Calculated properties

Task: estimate the DFT-r2SCAN result for Sc₂O₂S (P2₁/m, #11).
Answer: net moment 0.00 μB per atom

Q: What does DFT-r2SCAN give for the (112) surface plane of scheelite-type SrZnF₄?
A: The surface energy is 0.57 J/m².

Q: What does DFT-r2SCAN give for Hf₃ReSi₃ (Cmcm, #63)?
A: The energy of formation is -0.78 eV per atom.

Task: estimate the DFT-r2SCAN result for Y₃GaC (Pnma, #62).
Answer: net moment 0.00 μB per atom